DFT results

crystal, symmetry, system, theory, remark, result
Ag2CdSnTe3S, Cm, Sn on Ag's site, a hydrogen-like model (on r2SCAN+rVV10's band mass), a hydrogen-like estimate, donor ionisation energy E_C − E_D calculated with DD-RSH-CAM 0.01 eV; DD-RSH-CAM depth of the defect's deepest level from the nearer band edge 0.01 eV
Hg2ZnS3, Cmc21, interstitial S, the study of a defect in DD-RSH-CAM (with r2SCAN's lattice and size correction), -, donor ionisation energy E_C − E_D calculated with DD-RSH-CAM 0.71 eV; DD-RSH-CAM depth of the defect's deepest level from the nearer band edge 0.71 eV
Zn2SiO4, Pbca, interstitial S, the study of a defect in DD-RSH-CAM (with r2SCAN's lattice and size correction), -, donor ionisation energy E_C − E_D calculated with DD-RSH-CAM 3.03 eV; E_A − E_VBM of the defect (DD-RSH-CAM) 5.84 eV; DD-RSH-CAM depth of the defect's deepest level from the nearer band edge 3.06 eV
zinc-blende gallium monoarsenide, -, Ga_i, a hydrogen-like model (on r2SCAN's band mass), a hydrogen-like estimate, donor ionisation energy E_C − E_D calculated with DD-RSH-CAM 0.01 eV
As16S17, P1, V on As's site, the study of a defect in DD-RSH-CAM (with r2SCAN+rVV10's lattice and size correction), -, donor ionisation energy E_C − E_D calculated with DD-RSH-CAM 2.88 eV; E_A − E_VBM of the defect (DD-RSH-CAM) 2.25 eV; DD-RSH-CAM depth of the defect's deepest level from the nearer band edge 0.90 eV
BaSn2S3, "P21/m, no. 11", N_i, the study of a defect in DD-RSH-CAM (in r2SCAN+rVV10's lattice), -, donor ionisation energy E_C − E_D calculated with DD-RSH-CAM 1.52 eV; E_A − E_VBM of the defect (DD-RSH-CAM) 0.48 eV; DD-RSH-CAM depth of the defect's deepest level from the nearer band edge 0.48 eV
carbon (C), "Fd-3m, #227", manganese substitutional, the study of a defect in DD-RSH-CAM (with r2SCAN's lattice and size correction), -, donor ionisation energy E_C − E_D calculated with DD-RSH-CAM 3.78 eV; E_A − E_VBM of the defect (DD-RSH-CAM) 3.49 eV
In4As3P, Pmm2, Li on In's site, the study of a defect in DD-RSH-CAM (with r2SCAN+rVV10's lattice and size correction), -, donor ionisation energy E_C − E_D calculated with DD-RSH-CAM 0.64 eV; E_A − E_VBM of the defect (DD-RSH-CAM) 0.06 eV
m-hafnium(IV) oxide, -, Sc_Hf, the study of a defect in DD-RSH-CAM (with r2SCAN's lattice and size correction), -, donor ionisation energy E_C − E_D calculated with DD-RSH-CAM 5.28 eV; E_A − E_VBM of the defect (DD-RSH-CAM) 1.59 eV; DD-RSH-CAM depth of the defect's deepest level from the nearer band edge 1.59 eV
Be2GeSiN4, "I-4, no. 82", Be_Ge, the study of a defect in DD-RSH-CAM (with r2SCAN's lattice and size correction), -, donor ionisation energy E_C − E_D calculated with DD-RSH-CAM 4.24 eV; E_A − E_VBM of the defect (DD-RSH-CAM) 1.51 eV; DD-RSH-CAM depth of the defect's deepest level from the nearer band edge 2.33 eV
CdGa4As4Se, R3m, Ga on Se's site, the study of a defect in DD-RSH-CAM (with r2SCAN's lattice and size correction), -, donor ionisation energy E_C − E_D calculated with DD-RSH-CAM 0.48 eV; E_A − E_VBM of the defect (DD-RSH-CAM) 1.19 eV; DD-RSH-CAM depth of the defect's deepest level from the nearer band edge 0.48 eV
wurtzite GaN, P63mc, interstitial Mg, a hydrogen-like model (on r2SCAN's band mass), a hydrogen-like estimate, donor ionisation energy E_C − E_D calculated with DD-RSH-CAM 0.03 eV; DD-RSH-CAM depth of the defect's deepest level from the nearer band edge 0.11 eV
Be2Ge2AsP3, "C2, no. 5", Zn_i, the study of a defect in DD-RSH-CAM (with r2SCAN's lattice and size correction), -, donor ionisation energy E_C − E_D calculated with DD-RSH-CAM 0.46 eV; DD-RSH-CAM depth of the defect's deepest level from the nearer band edge 0.74 eV
InGeSe3, "P-31m, no. 162", S_i, the study of a defect in DD-RSH-CAM (with r2SCAN+rVV10's lattice and size correction), -, donor ionisation energy E_C − E_D calculated with DD-RSH-CAM 1.07 eV; DD-RSH-CAM depth of the defect's deepest level from the nearer band edge 0.58 eV
Cd3TeS2, Fdd2, interstitial Br, the study of a defect in DD-RSH-CAM (with r2SCAN+rVV10's lattice and size correction), -, donor ionisation energy E_C − E_D calculated with DD-RSH-CAM 0.47 eV; E_A − E_VBM of the defect (DD-RSH-CAM) 1.63 eV; DD-RSH-CAM depth of the defect's deepest level from the nearer band edge 0.47 eV
InSiTe3, "P-31m, no. 162", Na_Si, the study of a defect in DD-RSH-CAM (with r2SCAN+rVV10's lattice and size correction), -, donor ionisation energy E_C − E_D calculated with DD-RSH-CAM 0.45 eV; E_A − E_VBM of the defect (DD-RSH-CAM) 0.61 eV; DD-RSH-CAM depth of the defect's deepest level from the nearer band edge 0.45 eV
Bi2MoO6, "Aea2, no. 41", Pd_Bi, the study of a defect in DD-RSH-CAM (with r2SCAN's lattice and size correction), -, donor ionisation energy E_C − E_D calculated with DD-RSH-CAM 2.89 eV; E_A − E_VBM of the defect (DD-RSH-CAM) 1.29 eV; DD-RSH-CAM depth of the defect's deepest level from the nearer band edge 1.29 eV
cubic pyrochlore yttrium digermanate, -, Zn_Y, the study of a defect in DD-RSH-CAM (with r2SCAN's lattice and size correction), -, donor ionisation energy E_C − E_D calculated with DD-RSH-CAM 4.86 eV; E_A − E_VBM of the defect (DD-RSH-CAM) 2.07 eV; DD-RSH-CAM depth of the defect's deepest level from the nearer band edge 2.07 eV
AgCuGa2O4, P-6m2, interstitial F, the study of a defect in DD-RSH-CAM (with r2SCAN's lattice and size correction), -, donor ionisation energy E_C − E_D calculated with DD-RSH-CAM 0.10 eV; DD-RSH-CAM depth of the defect's deepest level from the nearer band edge 0.10 eV
AgGa2AsSe2, "I-4m2, no. 119", Se_Ga, the study of a defect in DD-RSH-CAM (with r2SCAN+rVV10's lattice and size correction), -, donor ionisation energy E_C − E_D calculated with DD-RSH-CAM 0.59 eV; E_A − E_VBM of the defect (DD-RSH-CAM) 0.56 eV; DD-RSH-CAM depth of the defect's deepest level from the nearer band edge 0.56 eV
wolframite-type ScTaO4, P2/c, V on Sc's site, the study of a defect in DD-RSH-CAM (with r2SCAN's lattice and size correction), -, donor ionisation energy E_C − E_D calculated with DD-RSH-CAM 4.61 eV; E_A − E_VBM of the defect (DD-RSH-CAM) 4.96 eV; DD-RSH-CAM depth of the defect's deepest level from the nearer band edge 2.47 eV
chalcopyrite silver aluminium diselenide, "I-42d, no. 122", Zn_Al, the study of a defect in DD-RSH-CAM (in r2SCAN's lattice), -, donor ionisation energy E_C − E_D calculated with DD-RSH-CAM 2.44 eV; E_A − E_VBM of the defect (DD-RSH-CAM) 0.57 eV; DD-RSH-CAM depth of the defect's deepest level from the nearer band edge 0.57 eV